| Crystal | Symmetry | System | Functional | Result |
|---|---|---|---|---|
| Co5Ge3 | P63/mcm | (10-11) surface, 3.7 Å film | PBEsol+DMFT | max. long-lived d moment (PM state) 1.279 Bohr magnetons; highest instantaneous on-site magnetic moment of the d electrons 1.747 Bohr magnetons; quasiparticle mass enhancement 1/Z 2.606 |
| Co₃PdN | Pm3̄m | Cu incorporated on the Pd sublattice, 1 of 8 replaced | PBEsol+DMFT | max. long-lived d moment (PM state) 1.075 Bohr magnetons; highest instantaneous on-site magnetic moment of the d electrons 1.694 Bohr magnetons |
| W2MoCrN4 | P-6m2 | neutral N vacancy (next to 3 Cr and 3 W), 32-atom cell | PBEsol+DMFT | max. long-lived d moment (PM state) 0.392 Bohr magnetons; highest instantaneous on-site magnetic moment of the d electrons 1.992 Bohr magnetons |
| Co₂Pt₂Ni₃ | I4/mmm | - | PBEsol+DMFT | max. long-lived d moment (PM state) 1.502 Bohr magnetons; highest instantaneous on-site magnetic moment of the d electrons 1.843 Bohr magnetons; quasiparticle mass enhancement 1/Z 3.859 |
| MnGaGe | P4/nmm | Cd incorporated on the Ge sublattice, 1 of 8 replaced | PBEsol+DMFT | max. long-lived d moment (PM state) 2.047 Bohr magnetons; highest instantaneous on-site magnetic moment of the d electrons 2.652 Bohr magnetons |
| Cu2MnGeS4 | Pmn21 | neutral Ge vacancy, 32-atom cell | PBEsol+DMFT | max. long-lived d moment (PM state) 4.635 Bohr magnetons; highest instantaneous on-site magnetic moment of the d electrons 4.679 Bohr magnetons |
| Hf₂NbAg(110) surface | P4/mmm | 4.8-Å-thick slab | PBEsol+DMFT | max. long-lived d moment (PM state) 0.256 Bohr magnetons; highest instantaneous on-site magnetic moment of the d electrons 1.790 Bohr magnetons; quasiparticle mass enhancement 1/Z 1.079 |
| K₂AgAs | Cmcm | Mn incorporated on the Ag sublattice, x_Mn = 12.5% | PBEsol+DMFT | max. long-lived d moment (PM state) 4.284 Bohr magnetons; highest instantaneous on-site magnetic moment of the d electrons 4.351 Bohr magnetons |